Computed values

Ba$_{4}$SbP$_{2}$ in I$\bar{4}$2d, 121Sb Mössbauer effect / r2SCAN+rVV10 / isomer shift against InSb (Sb): 0.69 mm/s / quadrupole coupling (Sb): -0.54 mm/s / field gradient Vzz (Sb): 1.22 ×10²¹ V/m² / field gradient's asymmetry (Sb): 0.00
V3W3Cr in P-1 / r2SCAN meta-GGA / formation energy: 0.0 eV/atom
europium technetium oxide (EuTc$_{2}$O$_{8}$) in P$\bar{3}$m1 / r2SCAN+rVV10 / mean Bader basin volume (Eu): 17.8 Å³ / mean Bader basin volume (Tc): 10.8 Å³ / mean Bader basin volume (O): 16.6 Å³
Sc-Pd-Al compound ScPdAl$_{2}$ in Cmcm / r2SCAN meta-GGA / absorption of a small sphere in water (400 to 700 nm): 19 μm²/μm³ / absorption of a small sphere in water (700 to 1350 nm): 5.1 μm²/μm³